Simulation summary

## intermetallic MoRu₅CoAl₅ (space group No. 119)
PET-OMat-S (machine-learned potential) results
bulk modulus: 210 GPa

## gold bismuth oxide AuBiO₂ (space group No. 11)
HSE06+D3(BJ) results
remark: doubtful: it includes the strain energy of another functional's geometry
formation energy from the elements: -0.69 eV/atom

## intermetallic LaAu₂AgGa₂ (space group No. 164)
r2SCAN results
DOS within ~0.2 eV of EF: 0.472 states/eV per atom

## intermetallic MgNbFe₂ (space group No. 225)
PBEsol+SOC results
magnetization M: 0.23 μB per atom

## CaLu3Se4 (space group Cmmm)
HSE06 results
calculated energy gap: 0.00 eV

## intermetallic Ba₅ZnCd₅ (space group No. 38), biaxial ε∥ = +2%, (001) plane
r2SCAN results
d_max from Zn to its first coordination shell: 2.836 Å
lattice strain Δd/d0 of the (001) planes: -1.896 %

## Y₃Sb₂Te (space group No. 164)
LDA results
DOS within ~0.2 eV of EF: 0.285 states/eV per atom

## Sc2NaInSe4 (space group P2/m)
PET-MAD-S 1.6 (machine-learned potential) results
formation energy from the elements: -1.60 eV/atom

## intermetallic Mo₃Ir (space group No. 223)
HSE06 results
calculated energy gap: 0.00 eV
measured: band gap 0 eV (a metal, no gap)

## Zn5STe4 (space group Imm2)
PET-OMat-S+D3(BJ) (machine-learned potential) results
GH: 24.56 GPa
Young's modulus (Voigt–Reuss–Hill average): 63.76 GPa
Voigt-Reuss-Hill Poisson ratio ν_VRH: 0.298
polycrystalline longitudinal sound velocity: 3.939 km/s
vt (polycrystal): 2.113 km/s
θD from elastic constants: 236.4 K

## neon (space group No. 225)
LDA+SOC results
remark: doubtful: the result may owe much to the strain of another method's geometry
directionally averaged hole effective mass (harmonic mean): 5.368 m_e

## calcium zinc antimonide Ca₂ZnSb₂ (space group No. 12), biaxial ε∥ = +1%, (010) plane
MACE-MPA-0 (machine-learned potential) results
total energy per atom referenced to zero strain: 1.216 meV/atom
mean biaxial stress (tension positive): 0.692 GPa

## intermetallic PtCu₅Al (space group No. 160)
LDA results
DOS within ~0.2 eV of EF: 0.350 states/eV per atom

## C₆NH₆Br₃ (space group No. 11), (001) plane strained biaxially by -3%, remaining dimensions unchanged
r2SCAN+D3(BJ) results
remark: doubtful
directionally averaged hole effective mass (harmonic mean): 2.462 m_e

## rock-salt aluminum nitride
PBEsol results
electron effective mass m*: 0.39 m_e

## TaSi2 (space group Pnma)
r2SCAN results
reflectance at 589 nm: 38.11 %
n(589 nm): 3.553
imaginary part of the refractive index at 589 nm: 1.494
n(193 nm): 2.206
imaginary part of the refractive index at 193 nm: 3.489
measured: TaSi2 (P6222): refractive index 3.607

## ilmenite-type calcium stannate, shear strain of +1.5% between the [1-100] and [11-20] directions
HSE06 results
strong-absorption onset (α = 10 μm⁻¹): 5.395 eV
reflectance at 589 nm: 8.823 %
n(589 nm): 1.845
imaginary part of the refractive index at 589 nm: 0.000
n(193 nm): 2.200
imaginary part of the refractive index at 193 nm: 0.331

## intermetallic PtCuAl (space group No. 74)
MACE-MPA-0 (machine-learned potential) results
cell volume per atom: 13.7 Å³ per atom

## strontium palladium zinc germanide Sr₂Pd₄ZnGe₃ (space group No. 115), in the unit cell of Sr₂Pd₄ZnSi₃
r2SCAN results
calculated energy gap: 0.00 eV

## SnZn₂SeS₂ (space group No. 12)
PET-OMat-S (machine-learned potential) results
formation energy from the elements: -0.36 eV/atom

## NiAs-type IrSn
r2SCAN results
C13: 135.4 GPa
C33: 310.2 GPa
C44: 106.1 GPa
Voigt-Reuss-Hill Poisson ratio ν_VRH: 0.339
polycrystalline longitudinal sound velocity: 4.383 km/s
vt (polycrystal): 2.163 km/s

## intermetallic IrNi₃Ru₆Al₂ (space group No. 156)
LDA results
DOS within ~0.4 eV of EF: 1.256 states/eV per atom

## intermetallic AuAg₃ (space group No. 25)
SCAN+rVV10 results
cell volume per atom: 16.9 Å³ per atom

## copper molybdenum iodide Cu₂MoI₆ (space group No. 148)
SOGGA results
remark: doubtful: it includes the strain energy of another functional's geometry
formation energy from the elements: -0.28 eV/atom